Relaxed structures from a DFT study of a Mo vacancy near the interface of amorphous HfO2 on monolayer MoS2

They can include metastable forms and reference structures, such as a clean host or a free molecule. Learned potentials proposed many of the starting structures, and made any amorphous part.

A periodic cell (H8Hf46Mo15O96S32, charge +1, net moment 1 μB), relaxed in r2SCAN+rVV10:
197
Lattice="12.6898 0 0 0 10.9897 0 0 0 19.6023" pbc="T T T"
S 7.645 1.508 1.5
S 6.013 4.185 1.529
S 1.25 6.895 1.518
S 4.393 6.886 1.52
S 7.604 6.965 1.482
S 10.793 6.962 1.492
S 2.843 9.576 1.462
S 5.966 9.739 1.531
S 9.193 9.766 1.497
S 12.421 9.803 1.51
S 4.491 1.461 1.566
S 10.83 1.508 1.589
S 2.798 4.085 1.635
S 9.245 4.204 1.556
S 12.395 4.166 1.611
S 1.926 1.087 2.992
Mo 1.276 8.751 3.03
Mo 7.587 8.807 3.029
Mo 10.794 8.817 3.019
Mo 6.05 0.62 3.056
Mo 9.179 0.574 3.083
Mo 7.627 3.316 3.083
Mo 2.834 5.998 3.107
Mo 6.033 6.043 3.051
Mo 9.191 6.074 3.057
Mo 12.35 6.058 3.104
Mo 4.395 8.721 3.062
Mo 12.279 0.577 3.196
Mo 4.475 3.297 3.169
Mo 10.804 3.311 3.171
Mo 1.189 3.354 3.276
S 2.88 9.671 4.55
S 6.077 4.265 4.65
S 4.448 6.924 4.629
S 1.271 6.971 4.649
S 7.6 7.001 4.603
S 10.745 7.017 4.604
S 5.986 9.727 4.593
S 9.18 9.684 4.561
S 12.375 9.666 4.61
S 4.529 1.517 4.665
S 7.607 1.494 4.652
S 10.685 1.453 4.723
S 2.878 4.219 4.745
S 9.179 4.27 4.66
S 1.141 1.479 4.838
S 12.318 4.32 4.772
H 9.07 10.101 6.712
H 11.202 7.412 7.089
O 2.483 2.007 7.214
H 9.087 3.393 7.188
O 12.133 2.515 7.263
O 11.905 10.635 7.263
O 12.118 7.487 7.383
O 9.178 10.791 7.376
H 6.324 5.403 7.45
O 6.743 6.276 7.55
Hf 10.751 1.18 7.604
O 1.605 4.745 7.616
O 3.656 6.604 7.62
O 5.343 3.855 7.787
O 4.321 9.778 7.824
O 9.007 2.778 7.938
O 1.915 9.764 7.963
Hf 3.113 0.496 8.328
O 5.181 1.069 8.268
Hf 3.614 4.713 8.282
Hf 1.056 2.836 8.364
O 11.039 4.938 8.351
Hf 12.669 9.265 8.42
O 7.588 8.957 8.484
Hf 0.114 5.798 8.582
Hf 3.268 8.203 8.636
Hf 6.603 2.565 8.675
Hf 5.995 10.187 8.857
O 1.307 7.497 9.053
O 7.518 0.655 9.26
O 1.037 1.091 9.308
Hf 7.228 7.021 9.268
O 9.138 6.402 9.436
O 10.721 8.82 9.419
Hf 9.118 10.035 9.432
O 10.512 0.677 9.486
O 2.989 3.167 9.574
O 7.498 4.368 9.564
Hf 9.629 4.37 9.635
O 5.316 8.063 9.573
O 0.602 4.237 9.91
O 3.726 5.522 10.161
O 3.176 0.154 10.327
O 0.456 9.681 10.367
O 5.963 2.515 10.536
O 12.216 6.522 10.46
O 11.148 3.158 10.596
O 3.074 8.264 10.764
O 5.805 10.552 10.788
O 8.462 8.513 10.862
O 8.581 2.628 11.034
Hf 10.237 7.325 10.959
O 6.52 6.199 11.095
Hf 1.177 0.496 11.206
Hf 0.9 7.916 11.189
Hf 4.638 6.949 11.306
O 8.896 10.909 11.335
Hf 7.121 1.041 11.446
Hf 10.333 1.544 11.359
O 10.283 5.311 11.398
Hf 2.967 3.961 11.454
Hf 6.87 4.14 11.571
Hf 12.228 4.646 11.658
Hf 4.055 10.169 11.87
O 1.542 5.395 11.975
O 1.813 2.276 12.1
O 11.666 8.242 12.144
O 12.072 0.732 12.234
O 4.909 4.23 12.29
O 5.256 8.58 12.492
O 2.089 10.216 12.499
Hf 8.293 9.277 12.779
O 8.225 4.657 13.049
O 9.313 7.371 13.003
O 1.537 7.857 13.046
O 4.564 0.606 13.062
O 6.884 2.413 13.059
O 3.788 6.527 13.15
O 7.158 10.854 13.196
O 9.837 1.668 13.335
O 12.338 3.547 13.386
O 9.985 9.81 13.55
O 2.82 3.993 13.692
O 12.229 6.121 13.655
Hf 1.826 6.045 14
Hf 11.098 7.915 14.075
Hf 11.215 0.33 14.174
Hf 1.361 2.568 14.158
O 6.059 5.93 14.207
Hf 8.571 3 14.306
Hf 5.062 7.726 14.342
Hf 8.093 6.266 14.407
O 7.224 8.298 14.403
Hf 1.641 9.428 14.397
Hf 5.929 0.871 14.464
Hf 4.678 4.441 14.455
O 12.29 9.56 14.579
O 1.746 0.516 14.685
O 3.6 9.085 14.846
O 10.037 6.149 15.147
O 4.83 2.485 15.16
Hf 11.608 4.755 15.186
O 0.977 4.536 15.337
O 12.487 1.738 15.379
O 1.418 7.507 15.391
O 10.223 3.251 15.492
O 7.851 4.512 15.534
O 3.476 5.795 15.489
O 7.561 1.767 15.557
O 5.754 10.289 15.691
O 10.22 0.519 15.852
O 9.958 8.698 15.906
O 2.309 2.571 16.13
O 12.033 6.537 16.409
O 5.29 7.78 16.367
O 7.892 6.916 16.493
O 5.33 4.484 16.632
Hf 7.133 8.882 16.586
Hf 1.324 0.696 16.737
O 1.687 9.652 16.659
Hf 3.943 9.491 16.856
Hf 11.269 2.07 17.066
Hf 4.278 2.437 17.124
Hf 10.215 7.089 17.118
O 11.879 4.07 17.184
O 8.123 10.507 17.211
O 3.39 0.506 17.315
Hf 1.27 3.961 17.309
Hf 7.235 5.058 17.345
Hf 0.871 7.708 17.255
O 12.117 0.102 17.44
Hf 10.305 10.16 17.388
Hf 7.793 1.538 17.523
Hf 3.847 5.965 17.458
O 3.114 7.892 17.816
O 5.849 1.547 17.95
O 1.667 5.902 17.87
O 0.597 2.193 18.049
O 11.659 8.438 17.956
O 3.295 3.978 18.086
O 9.792 1.264 18.241
O 7.86 3.425 18.174
O 9.217 5.641 18.249
O 5.709 9.388 18.157
O 9.012 8.479 18.286
O 5.714 6.124 18.535
H 5.91 10.255 18.542
H 9.595 4.828 18.604
H 5.872 7.011 18.884
H 8.874 8.242 19.207

A periodic cell (H8Hf46Mo15O96S32, net moment 2 μB), relaxed in r2SCAN+rVV10:
197
Lattice="12.6898 0 0 0 10.9897 0 0 0 19.6023" pbc="T T T"
S 11.115 1.535 1.536
S 7.928 1.557 1.529
S 9.539 4.258 1.545
S 7.889 7.041 1.512
S 11.097 6.995 1.489
S 3.122 9.621 1.516
S 0.013 9.773 1.489
S 9.487 9.801 1.501
S 4.801 1.566 1.644
S 0.016 4.236 1.553
S 3.19 4.239 1.642
S 6.336 4.279 1.573
S 1.573 6.928 1.554
S 4.712 7.009 1.602
S 6.242 9.827 1.592
S 1.904 1.348 2.156
Mo 1.565 8.778 3.05
Mo 11.097 8.84 3.026
Mo 12.575 0.549 3.131
Mo 9.503 0.629 3.073
Mo 6.348 0.702 3.121
Mo 11.121 3.346 3.125
Mo 7.948 3.378 3.099
Mo 6.353 6.124 3.107
Mo 9.498 6.122 3.056
Mo 12.652 6.078 3.103
Mo 7.888 8.877 3.064
Mo 4.816 3.396 3.217
Mo 1.559 3.47 3.203
Mo 3.163 6.08 3.169
Mo 4.679 8.815 3.155
S 1.881 1.335 4.251
S 9.522 4.309 4.648
S 11.05 7.038 4.599
S 7.934 7.067 4.635
S 3.148 9.675 4.646
S 9.508 9.746 4.566
S 12.679 9.703 4.62
S 11.049 1.506 4.686
S 7.959 1.557 4.665
S 6.427 4.339 4.695
S 12.638 4.296 4.728
S 1.541 7.005 4.678
S 4.775 6.997 4.697
S 6.301 9.81 4.658
S 4.893 1.642 4.771
S 3.195 4.28 4.779
H 8.975 10.082 6.685
H 11.171 7.352 7.047
O 2.288 1.842 7.079
H 8.981 3.369 7.161
O 11.816 10.609 7.28
O 11.97 2.56 7.364
H 6.259 5.39 7.403
O 12.063 7.436 7.406
O 9.064 10.768 7.356
O 6.641 6.275 7.532
O 3.563 6.608 7.53
Hf 10.655 1.155 7.568
O 1.519 4.698 7.583
O 5.263 3.841 7.727
O 4.226 9.728 7.825
O 8.896 2.773 7.925
O 1.826 9.692 7.967
O 5.065 1.043 8.245
Hf 3.537 4.725 8.177
Hf 3.003 0.43 8.28
Hf 0.994 2.777 8.288
O 10.966 4.928 8.386
Hf 12.58 9.225 8.415
O 7.476 8.946 8.472
Hf 6.491 2.545 8.634
Hf 0.047 5.753 8.581
Hf 3.192 8.142 8.648
Hf 5.891 10.179 8.84
O 1.237 7.432 9.072
O 7.411 0.647 9.234
O 0.969 1.06 9.288
Hf 7.114 7.02 9.251
O 2.935 3.131 9.45
O 9.023 6.374 9.421
O 10.614 8.8 9.402
Hf 9.016 10.021 9.407
O 10.398 0.668 9.456
O 7.381 4.345 9.54
Hf 9.517 4.347 9.62
O 5.2 8.01 9.578
O 0.623 4.19 9.963
O 3.56 5.55 10.051
O 3.08 0.088 10.29
O 12.097 6.487 10.433
O 0.366 9.629 10.361
O 5.852 2.5 10.502
O 11.063 3.151 10.578
O 2.981 8.206 10.804
O 8.358 8.501 10.839
O 5.718 10.529 10.774
Hf 10.124 7.306 10.934
O 8.486 2.619 11.009
O 6.437 6.191 11.075
Hf 1.081 0.45 11.183
Hf 0.809 7.848 11.187
Hf 10.236 1.532 11.327
Hf 2.726 3.969 11.306
Hf 4.525 6.832 11.334
O 8.791 10.899 11.307
Hf 7.017 1.037 11.417
O 10.166 5.29 11.391
Hf 6.734 4.134 11.528
Hf 12.106 4.639 11.642
Hf 3.954 10.095 11.823
O 1.416 5.486 11.939
O 1.694 2.259 12.042
O 11.556 8.207 12.121
O 11.968 0.71 12.202
O 4.735 4.366 12.156
O 5.184 8.526 12.448
O 2.002 10.204 12.491
Hf 8.179 9.27 12.754
O 4.456 0.525 13.042
O 6.734 2.426 13.015
O 8.093 4.652 13.013
O 9.196 7.361 12.979
O 1.405 7.862 13.056
O 3.667 6.549 13.207
O 7.069 10.867 13.18
O 9.729 1.66 13.302
O 12.235 3.54 13.353
O 9.878 9.799 13.516
O 2.68 4.002 13.598
O 12.111 6.11 13.65
Hf 1.697 6.042 13.995
Hf 11.107 0.321 14.147
Hf 1.253 2.562 14.119
Hf 10.98 7.91 14.052
O 5.938 5.936 14.179
Hf 8.451 2.993 14.261
Hf 4.983 7.762 14.329
Hf 5.8 0.85 14.436
Hf 4.53 4.463 14.391
Hf 7.98 6.255 14.38
O 7.13 8.296 14.393
Hf 1.533 9.425 14.388
O 12.178 9.553 14.556
O 1.633 0.512 14.655
O 3.487 9.072 14.841
O 4.701 2.495 15.079
O 9.924 6.148 15.127
Hf 11.486 4.746 15.177
O 12.374 1.735 15.342
O 0.853 4.519 15.308
O 1.3 7.498 15.392
O 7.448 1.757 15.506
O 10.103 3.242 15.454
O 7.745 4.503 15.497
O 3.311 5.71 15.496
O 5.643 10.253 15.658
O 10.109 0.508 15.819
O 9.846 8.691 15.883
O 2.198 2.571 16.083
O 11.915 6.514 16.417
O 5.176 7.757 16.358
O 7.78 6.9 16.471
O 5.22 4.468 16.584
Hf 7.024 8.863 16.595
O 1.576 9.648 16.648
Hf 1.221 0.693 16.707
Hf 3.832 9.478 16.853
Hf 11.158 2.054 17.038
Hf 4.172 2.452 17.061
Hf 10.097 7.089 17.103
O 11.765 4.047 17.16
O 8.011 10.501 17.168
O 3.285 0.505 17.268
Hf 1.16 3.954 17.282
Hf 7.128 5.038 17.316
Hf 0.756 7.697 17.253
O 12.01 0.097 17.404
Hf 3.732 5.945 17.442
Hf 10.194 10.157 17.372
Hf 7.687 1.529 17.473
O 2.994 7.872 17.789
O 5.742 1.555 17.864
O 1.547 5.888 17.86
O 11.536 8.443 17.931
O 0.502 2.18 18.019
O 7.779 3.409 18.125
O 3.179 3.96 18.053
O 9.686 1.242 18.201
O 9.098 5.64 18.227
O 5.594 9.368 18.152
O 8.879 8.484 18.262
O 5.6 6.054 18.514
H 9.475 4.851 18.634
H 5.795 10.199 18.605
H 5.752 6.882 18.988
H 8.734 8.258 19.187

A periodic cell (H8Hf46Mo15O96S32, charge +2), relaxed in r2SCAN+rVV10:
197
Lattice="12.6898 0 0 0 10.9897 0 0 0 19.6023" pbc="T T T"
S 6.786 1.099 1.391
S 9.889 1.058 1.535
S 5.039 3.709 1.54
S 8.285 3.804 1.52
S 11.455 3.8 1.531
S 6.655 6.463 1.538
S 9.845 6.548 1.525
S 11.434 9.289 1.53
S 0.331 1.037 1.568
S 1.893 3.755 1.595
S 0.328 6.542 1.551
S 3.461 6.495 1.581
S 5.062 9.149 1.555
S 1.946 9.281 1.601
S 8.197 9.285 1.562
S 3.639 0.915 1.917
Mo 8.224 0.183 3.023
Mo 6.688 2.834 3.039
Mo 11.423 0.115 3.108
Mo 0.305 2.865 3.139
Mo 9.86 2.897 3.08
Mo 1.882 5.598 3.137
Mo 5.07 5.553 3.098
Mo 8.259 5.62 3.083
Mo 11.423 5.632 3.093
Mo 6.586 8.303 3.078
Mo 0.312 8.364 3.117
Mo 9.828 8.375 3.075
Mo 1.835 0.115 3.177
Mo 3.435 2.864 3.177
Mo 3.51 8.312 3.18
S 6.63 1.038 4.552
S 9.809 1.061 4.619
S 8.252 3.789 4.618
S 6.656 6.489 4.644
S 9.823 6.552 4.645
S 8.184 9.302 4.577
S 11.396 9.285 4.631
S 0.249 1.034 4.703
S 5.096 3.721 4.663
S 1.867 3.794 4.729
S 11.408 3.823 4.656
S 0.297 6.539 4.682
S 3.495 6.451 4.681
S 5.037 9.191 4.694
S 1.883 9.257 4.718
S 3.329 1.034 4.868
O 2.602 1.335 6.19
H 8.11 10.093 6.715
H 10.499 8.091 6.825
O 11.199 10.811 7.145
H 8.247 3.519 7.153
O 11.359 7.959 7.239
O 11.267 2.622 7.34
O 8.449 10.725 7.358
Hf 9.928 1.233 7.459
H 5.508 5.546 7.501
O 5.981 6.395 7.591
O 2.758 6.704 7.675
O 8.173 2.933 7.926
O 4.564 4.041 7.899
O 3.625 9.966 7.858
O 0.587 4.971 7.994
O 1.234 10.047 7.952
Hf 2.415 0.794 8.279
O 4.497 1.264 8.307
Hf 2.766 4.806 8.287
O 1.946 2.859 8.372
O 10.43 4.997 8.423
Hf 11.871 6.302 8.363
O 6.85 9.04 8.549
Hf 12.021 9.667 8.5
Hf 2.519 8.411 8.594
Hf 5.907 2.749 8.684
Hf 12.563 3.112 8.748
Hf 5.31 10.357 8.848
O 0.475 7.847 8.978
O 6.844 0.793 9.243
O 0.235 1.178 9.26
Hf 6.486 7.095 9.312
O 9.827 0.738 9.38
O 8.449 6.48 9.442
Hf 8.438 10.085 9.424
O 10.062 8.893 9.476
O 6.772 4.548 9.625
O 4.543 8.117 9.561
Hf 8.905 4.45 9.673
O 2.988 5.299 10.22
O 2.521 0.333 10.276
O 10.666 3.233 10.386
O 11.604 6.515 10.383
O 12.481 9.859 10.495
O 5.314 2.639 10.567
O 0.396 3.823 10.59
O 2.298 8.303 10.689
O 5.176 10.659 10.788
O 8.028 2.782 10.927
O 7.787 8.591 10.886
Hf 9.531 7.387 10.977
O 5.731 6.321 11.141
Hf 0.56 0.662 11.218
Hf 0.184 8.011 11.192
O 8.272 0.038 11.298
Hf 9.724 1.655 11.251
Hf 3.842 7.043 11.277
Hf 6.5 1.159 11.42
O 9.645 5.343 11.403
Hf 6.12 4.275 11.634
Hf 11.614 4.751 11.746
Hf 2.152 4.1 11.752
Hf 3.411 10.357 11.864
O 0.846 5.679 12.065
O 10.99 8.269 12.114
O 11.451 0.932 12.202
O 1.409 2.248 12.341
O 4.222 4.289 12.434
O 4.463 8.675 12.449
O 1.48 10.399 12.521
Hf 7.641 9.405 12.782
O 3.972 0.772 13.02
O 6.299 2.532 13.021
O 7.532 4.811 13.045
O 8.659 7.489 13.015
O 0.851 8.048 13.056
O 6.521 -0.001 13.183
O 9.193 1.843 13.235
O 3.098 6.624 13.169
O 11.751 3.656 13.408
O 9.351 9.946 13.501
O 11.553 6.245 13.706
O 2.077 4.22 13.797
Hf 10.536 0.508 14.131
Hf 1.12 6.255 14.091
Hf 10.433 8.068 14.09
Hf 0.73 2.65 14.277
Hf 7.927 3.151 14.297
O 5.379 6.079 14.263
Hf 4.375 7.871 14.343
Hf 7.421 6.413 14.421
O 6.535 8.44 14.366
Hf 0.973 9.603 14.415
Hf 5.296 1.037 14.465
Hf 3.995 4.626 14.542
O 11.625 9.745 14.521
O 1.142 0.645 14.779
O 2.908 9.198 14.885
O 4.141 2.628 15.171
O 9.368 6.299 15.168
Hf 10.939 4.914 15.258
O 11.831 1.84 15.394
O 0.294 4.71 15.429
O 0.649 7.705 15.426
O 9.587 3.381 15.462
O 7.193 4.657 15.54
O 2.794 6.022 15.543
O 6.901 1.944 15.557
O 5.071 10.456 15.66
O 9.553 0.669 15.805
O 9.328 8.836 15.86
O 1.626 2.723 16.196
O 4.626 7.966 16.376
O 11.341 6.651 16.501
O 7.22 7.079 16.479
Hf 6.44 9.049 16.594
O 4.636 4.639 16.652
O 0.995 9.79 16.719
Hf 0.645 0.82 16.816
Hf 3.265 9.637 16.886
Hf 10.593 2.205 17.074
Hf 9.514 7.243 17.134
O 7.448 10.69 17.134
Hf 3.595 2.579 17.152
O 11.178 4.195 17.236
Hf 6.551 5.224 17.348
Hf 0.164 7.867 17.317
Hf 9.608 10.313 17.336
O 2.704 0.651 17.374
Hf 0.578 4.118 17.383
O 11.417 0.244 17.465
Hf 7.1 1.701 17.544
Hf 3.152 6.123 17.525
O 0.979 6.065 17.926
O 2.44 8.048 17.855
O 5.156 1.684 17.959
O 10.943 8.597 17.966
O 12.596 2.33 18.086
O 2.612 4.13 18.122
O 9.097 1.432 18.203
O 7.141 3.588 18.178
O 8.519 5.782 18.245
O 8.285 8.662 18.211
O 5.039 9.614 18.15
O 5.031 6.285 18.546
H 5.211 10.491 18.53
H 8.905 4.98 18.617
H 5.185 7.129 18.993
H 8.151 8.632 19.168

A periodic cell (H8Hf46Mo15O96S32, charge +4), relaxed in r2SCAN+rVV10:
197
Lattice="12.6898 0 0 0 10.9897 0 0 0 19.6023" pbc="T T T"
S 11.804 1.23 1.424
S 0.722 4.005 1.431
S 11.837 6.712 1.446
S 0.764 9.447 1.425
S 3.969 3.972 1.519
S 10.221 3.97 1.494
S 2.354 6.657 1.482
S 10.244 9.477 1.512
S 8.657 1.23 1.559
S 2.307 1.287 1.555
S 7.09 4.009 1.567
S 8.643 6.75 1.557
S 3.897 9.402 1.598
S 7.046 9.491 1.648
S 5.508 6.779 1.659
S 5.223 1.026 2.229
Mo 0.687 0.306 2.981
Mo 2.271 3.094 3.005
Mo 11.857 3.053 3.004
Mo 0.736 5.8 3.02
Mo 10.264 5.815 3.042
Mo 2.346 8.489 3.004
Mo 11.865 8.54 3.01
Mo 10.298 0.323 3.069
Mo 8.662 3.058 3.107
Mo 3.903 5.783 3.116
Mo 8.684 8.557 3.131
Mo 7.261 0.278 3.206
Mo 5.551 3.218 3.162
Mo 7.115 5.822 3.159
Mo 5.478 8.516 3.272
S 5.322 1.141 4.322
S 2.39 1.103 4.467
S 11.912 1.248 4.572
S 0.728 3.954 4.59
S 10.308 3.987 4.597
S 2.286 6.716 4.624
S 11.861 6.71 4.564
S 0.754 9.477 4.555
S 10.335 9.461 4.61
S 8.8 1.275 4.722
S 3.865 3.957 4.675
S 7.138 4.005 4.736
S 5.495 6.65 4.734
S 8.736 6.722 4.685
S 3.905 9.372 4.684
S 7.146 9.46 4.769
O 2.225 1.166 5.968
H 10.854 8.137 6.826
H 8.269 10.016 6.802
O 11.53 10.783 7.083
H 8.621 3.519 7.159
O 11.719 7.961 7.216
O 11.55 2.59 7.306
O 8.837 10.588 7.326
Hf 10.231 1.183 7.464
H 5.933 5.516 7.459
O 6.464 6.334 7.52
O 3.134 6.646 7.607
O 4.925 4.022 7.841
O 3.96 9.92 7.832
O 8.51 2.87 7.874
O 1.583 9.971 7.896
O 0.922 4.959 7.964
Hf 2.717 0.731 8.237
O 4.814 1.234 8.156
O 2.278 2.81 8.229
Hf 3.115 4.761 8.251
O 10.787 4.946 8.426
Hf 12.203 6.285 8.363
O 7.182 8.998 8.527
Hf 12.374 9.657 8.455
Hf 6.245 2.717 8.648
Hf 2.872 8.341 8.564
Hf 0.213 3.077 8.675
Hf 5.654 10.336 8.798
O 0.828 7.806 8.965
O 7.169 0.762 9.18
O 0.578 1.127 9.186
Hf 6.844 7.036 9.293
O 10.178 0.665 9.356
O 8.801 6.417 9.447
Hf 8.795 9.993 9.415
O 4.881 8.009 9.504
O 10.411 8.817 9.46
O 7.12 4.487 9.595
Hf 9.26 4.393 9.676
O 2.845 0.309 10.212
O 3.327 5.238 10.184
O 11.002 3.159 10.374
O 11.957 6.473 10.385
O 5.638 2.582 10.52
O 0.751 3.734 10.533
O 0.117 9.836 10.452
O 2.657 8.278 10.664
O 5.488 10.617 10.727
O 8.362 2.717 10.911
O 8.128 8.52 10.865
Hf 9.887 7.318 10.982
O 6.075 6.256 11.115
Hf 0.88 0.638 11.182
Hf 10.061 1.586 11.248
Hf 4.185 6.978 11.245
Hf 0.521 8.002 11.17
O 8.606 10.965 11.264
Hf 6.832 1.102 11.38
O 10.003 5.275 11.398
Hf 6.459 4.213 11.607
Hf 2.504 4.028 11.733
Hf 11.974 4.671 11.718
Hf 3.727 10.279 11.805
O 1.193 5.581 12.05
O 11.334 8.232 12.112
O 11.784 0.867 12.194
O 1.743 2.189 12.325
O 4.566 4.225 12.408
O 4.805 8.617 12.411
O 1.793 10.345 12.466
Hf 7.981 9.341 12.764
O 4.284 0.677 12.988
O 6.629 2.463 12.984
O 7.869 4.748 13.023
O 9.006 7.425 13.004
O 1.208 7.979 13.025
O 3.444 6.557 13.143
O 6.837 10.914 13.128
O 9.529 1.767 13.225
O 12.091 3.593 13.392
O 9.677 9.886 13.514
O 11.901 6.188 13.697
O 2.431 4.146 13.783
Hf 10.87 0.441 14.145
Hf 1.462 6.182 14.068
Hf 10.781 8.006 14.087
Hf 1.076 2.587 14.267
Hf 8.274 3.084 14.26
O 5.726 6.012 14.254
Hf 4.713 7.803 14.304
Hf 5.615 0.959 14.416
Hf 7.768 6.348 14.407
O 6.882 8.376 14.351
Hf 1.322 9.54 14.384
Hf 4.347 4.548 14.522
O 11.97 9.683 14.517
O 1.489 0.579 14.761
O 3.262 9.145 14.857
O 4.489 2.547 15.155
Hf 11.284 4.845 15.24
O 9.712 6.241 15.163
O 12.178 1.772 15.395
O 9.924 3.309 15.449
O 0.639 4.633 15.416
O 1.009 7.641 15.401
O 7.245 1.852 15.498
O 7.543 4.586 15.52
O 3.14 5.938 15.522
O 5.431 10.405 15.669
O 9.895 0.601 15.835
O 9.672 8.78 15.894
O 1.98 2.65 16.192
O 4.968 7.898 16.343
O 11.695 6.585 16.483
O 7.568 7.018 16.493
O 4.991 4.544 16.64
Hf 6.777 8.979 16.558
O 1.365 9.722 16.702
Hf 1.009 0.749 16.802
Hf 3.612 9.56 16.866
Hf 10.945 2.131 17.072
Hf 3.96 2.502 17.14
Hf 9.878 7.175 17.133
O 11.524 4.119 17.228
O 7.8 10.582 17.189
Hf 6.915 5.135 17.322
Hf 0.527 7.797 17.296
O 3.074 0.579 17.365
Hf 0.924 4.045 17.376
Hf 9.98 10.23 17.384
O 11.782 0.172 17.468
Hf 7.471 1.61 17.462
Hf 3.497 6.038 17.491
O 2.799 7.969 17.849
O 1.327 5.991 17.926
O 5.546 1.627 17.981
O 11.337 8.524 17.976
O 0.262 2.255 18.091
O 7.538 3.494 18.15
O 2.963 4.05 18.12
O 9.454 1.338 18.232
O 8.892 5.697 18.238
O 5.392 9.482 18.169
O 8.72 8.588 18.329
H 9.291 4.87 18.537
O 5.383 6.214 18.511
H 5.593 10.359 18.534
H 5.542 7.13 18.781
H 8.653 8.354 19.26
